{"formula": "PdAu8", "case": "(110) film, about 12 Å thick ({100} on the underlying cubic axes), with Li for the outermost Au", "xc": "r2SCAN meta-GGA", "density of states within about 0.2 eV of the Fermi energy [states/eV per atom]": 0.291}
{"formula": "CdZn7S7Se", "sg": "#156", "case": "neutral vacancy on the sulfur sublattice (site 4 of 7), supercell size: 48 atoms, reference: pure elements", "xc": "MACE-MPA-0 (machine-learned potential)", "E_form [eV]": 4.04}
{"formula": "Rh3Cu", "sg": "#139", "case": "(100) surface, thickness t = 5.6 Å", "xc": "HSE06 hybrid DFT", "remark": "doubtful", "density of states within about 0.2 eV of the Fermi energy [states/eV per atom]": 0.809}
{"formula": "TaRu5Si4", "sg": "#123", "case": "(110) surface, thickness t = 8.2 Å", "xc": "r2SCAN meta-GGA", "calculated electronic band gap [eV]": 0.00}
{"formula": "TiO2-B", "case": "vanadium-for-titanium substitution (5-fold site), substituted fraction x = 1/12", "xc": "r2SCAN meta-GGA", "total spin magnetic moment of the cell [μ_B]": 1, "maximum local spin moment [μ_B]": 0.752}
{"formula": "Ca3TaN3", "sg": "#63", "case": "(001) surface, thickness t = 12.7 Å", "xc": "PET-MAD-S 1.6 (machine-learned potential)", "surface energy per unit area [J m⁻²]": 0.86}
{"formula": "PdF5", "sg": "C2/c", "case": "neutral F vacancy (site 3 of 3), 36-atom cell, Pd-rich", "xc": "rev-vdW-DF2", "remark": "doubtful: it includes the strain energy of another functional's geometry", "E_form [eV]": 0.11}
{"formula": "Ca2VN3", "sg": "#36", "case": "molybdenum-for-vanadium substitution, substituted fraction x = 1/6", "xc": "HISS", "calculated HOMO-LUMO gap [eV]": 1.854, "total spin magnetic moment of the cell [μ_B]": 1, "maximum local spin moment [μ_B]": 0.464}